Calculated properties

bare monoclinic-phase HfO2 (-111) substrate, surface O atom (bonded to H and 2 Hf; 0.1 Å above the adsorbate-free surface's top heavy atom) beside reacted tBuOH (split into C4H9O (on Hf) and H (on O)), 0.76 nm⁻² coverage by HSE06 ΔSCF on r²SCAN+rVV10 geometries (remark: its lab check passed, but had no case like this; other products may be lower) → O 1s BE (vs. E_vac of the adsorbate-free surface, one-point calibration to experiment) 537.06 eV, O 1s CLS relative to the substrate component 1.58 eV